Computed values

Formula; Theory; Remark; Nearest-neighbor distance of the Pt atom (to Mo) in the -1 charge state [Å]; QB(Pt) at q = -1 [e]; Nearest-neighbor distance of the Pt atom (to Mo) in the -2 charge state [Å]; QB(Pt) at q = -2 [e]
Pt_Te point defect in suspended monolayer 2H-MoTe2; HSE06 hybrid DFT; such sites, shapes and spins missed their lab check; 2.59; -0.65; 2.55; -0.68